According to r2SCAN with HSE06 band edges, Mg at the Ga position (Mg_Ga) in SrGa2O4 (P21/c) (site 4e at 0.4 0.63 0.59) has a number of unpaired spins in charge state +1 of 0.00, a number of unpaired spins in charge state 0 of 1 and a number of unpaired spins in charge state -1 of 0.00.
At the r2SCAN with HSE06 band edges level, interstitial Ta in SnTa2O6 (C2/c) (remark: further charges may be stable) shows a number of unpaired spins in charge state +5 of 0.00, a number of unpaired spins in charge state +4 of 1, a number of unpaired spins in charge state +3 of 0.00 and a number of unpaired spins in charge state 0 of 1.
At the r2SCAN with HSE06 band edges level, an O self-interstitial (O_i) in berlinite (AlPO4) (P3121) shows a number of unpaired spins in charge state +1 of 1, a number of unpaired spins in charge state 0 of 0.00, a number of unpaired spins in charge state -1 of 1 and a number of unpaired spins in charge state -2 of 0.00.
According to r2SCAN with HSE06 band edges, Mg at the Al position (Mg_Al) in Al2AsP (P-4m2) (remark: further charges may be stable) has a number of unpaired spins in charge state 0 of 1 and a number of unpaired spins in charge state -1 of 0.00.
At the r2SCAN with HSE06 band edges level, Cl at the O position (Cl_O) in CaNb2O4 (Pbcm) (site 4d at 0.49 0.64 0.25) (remark: further charges may be stable) shows a number of unpaired spins in charge state +1 of 0.00, a number of unpaired spins in charge state 0 of 1 and a number of unpaired spins in charge state -1 of 0.00.
According to r2SCAN with HSE06 band edges, interstitial Nb in fergusonite LuNbO4 (C2/c) has a number of unpaired spins in charge state -1 of 0.00.
At the r2SCAN with HSE06 band edges level, F at the O position (F_O) in ScInO3 (R-3) shows a number of unpaired spins in charge state +1 of 0.00, a number of unpaired spins in charge state 0 of 1 and a number of unpaired spins in charge state -1 of 0.00.
At the r2SCAN with HSE06 band edges level, Sn at the In position (Sn_In) in Mg2InPN4 (Pmn21) (remark: further charges may be stable) shows a number of unpaired spins in charge state +1 of 0.00 and a number of unpaired spins in charge state 0 of 1.
At the r2SCAN with HSE06 band edges level, N at the O position (N_O) in Bi10Mo3O24 (C2) (site 4c at 0.18 0.14 0.84) (remark: further charges may be stable) shows a number of unpaired spins in charge state +3 of 0.00, a number of unpaired spins in charge state +2 of 1 and a number of unpaired spins in charge state -1 of 0.00.
According to r2SCAN with HSE06 band edges, C on O's site in Li4GeO4 (Cmcm) (site 8g at 0.2 0.54 0.25) (remark: further charges may be stable) has a number of unpaired spins in charge state +4 of 0.00, a number of unpaired spins in charge state +2 of 0.00, a number of unpaired spins in charge state 0 of 2 and a number of unpaired spins in charge state -1 of 1.
According to r2SCAN with HSE06 band edges, P vacancy in MgSiAsP (Cc) (remark: further charges may be stable) has a number of unpaired spins in charge state +3 of 0.00, a number of unpaired spins in charge state +1 of 0.00, a number of unpaired spins in charge state 0 of 1 and a number of unpaired spins in charge state -1 of 0.00.
At the r2SCAN with HSE06 band edges level, a missing H atom (v_H) in CaB12H12 (C2/c) (site 8f at 0.23 0.46 0.4) (remark: further charges may be stable) shows a number of unpaired spins in charge state +1 of 0.00, a number of unpaired spins in charge state 0 of 1 and a number of unpaired spins in charge state -1 of 0.00.
At the r2SCAN+rVV10 with HSE06 band edges level, a missing Mg atom (v_Mg) in Mg2Sn2As3P (C2) shows a number of unpaired spins in charge state +2 of 0.00, a number of unpaired spins in charge state +1 of 1, a number of unpaired spins in charge state 0 of 0.00 and a number of unpaired spins in charge state -2 of 0.00.
At the r2SCAN+rVV10 with HSE06 band edges level, a missing In atom (v_In) in AgMg2InSe4 (I-42m) (remark: further charges may be stable) shows a number of unpaired spins in charge state +2 of 1, a number of unpaired spins in charge state +1 of 0.00, a number of unpaired spins in charge state 0 of 1, a number of unpaired spins in charge state -1 of 2, a number of unpaired spins in charge state -2 of 1 and a number of unpaired spins in charge state -3 of 0.00.
At the r2SCAN with HSE06 band edges level, N at the O position (N_O) in La3AlO6 (Cmc21) (site 4a at 0 0.45 0.69) (remark: further charges may be stable) shows a number of unpaired spins in charge state +3 of 2, a number of unpaired spins in charge state +2 of 1, a number of unpaired spins in charge state 0 of 1 and a number of unpaired spins in charge state -1 of 0.00.
At the r2SCAN with HSE06 band edges level, N at the O position (N_O) in breyite (CaSiO3) (site 2i at 0.45 0.69 0.86) shows a number of unpaired spins in charge state +2 of 1, a number of unpaired spins in charge state +1 of 0.00, a number of unpaired spins in charge state 0 of 1 and a number of unpaired spins in charge state -1 of 0.00.
According to r2SCAN+rVV10 with HSE06 band edges, a Pd self-interstitial (Pd_i) in PdSeO3 (C2/m) has a number of unpaired spins in charge state +2 of 0.00, a number of unpaired spins in charge state +1 of 1 and a number of unpaired spins in charge state 0 of 0.00.
According to r2SCAN with HSE06 band edges, interstitial N in CdGeN2 (Pna21) (remark: further charges may be stable) has a number of unpaired spins in charge state +3 of 0.00, a number of unpaired spins in charge state +2 of 1 and a number of unpaired spins in charge state 0 of 1.
At the r2SCAN with HSE06 band edges level, Sb at the Ge position (Sb_Ge) in MgGeP2 (I-42d) shows a number of unpaired spins in charge state +1 of 0.00, a number of unpaired spins in charge state 0 of 1 and a number of unpaired spins in charge state -1 of 0.00.
At the r2SCAN with HSE06 band edges level, Cl at the O position (Cl_O) in LiScO2 (I41/amd) (remark: further charges may be stable) shows a number of unpaired spins in charge state +1 of 0.00 and a number of unpaired spins in charge state 0 of 1.
According to r2SCAN with HSE06 band edges, a Cu self-interstitial (Cu_i) in CuNbO3 (C2/m) (remark: further charges may be stable) has a number of unpaired spins in charge state +1 of 0.00 and a number of unpaired spins in charge state 0 of 1.
According to r2SCAN+rVV10 with HSE06 band edges, a Te antisite on the Ga site (Te_Ga) in Ga2TeS2 (I41md) (remark: further charges may be stable) has a number of unpaired spins in charge state +1 of 0.00, a number of unpaired spins in charge state 0 of 1, a number of unpaired spins in charge state -1 of 0.00 and a number of unpaired spins in charge state -3 of 0.00.
According to r2SCAN+rVV10 with HSE06 band edges, F vacancy in C6H2PO2F5 (P21) (site 2a at 0.21 0.46 0.24) has a number of unpaired spins in charge state 0 of 1 and a number of unpaired spins in charge state -1 of 0.00.
According to r2SCAN with HSE06 band edges, P at the Si position (P_Si) in Ca2GeSiN4 (I-4) has a number of unpaired spins in charge state +1 of 0.00, a number of unpaired spins in charge state 0 of 1, a number of unpaired spins in charge state -1 of 0.00, a number of unpaired spins in charge state -2 of 1 and a number of unpaired spins in charge state -3 of 0.00.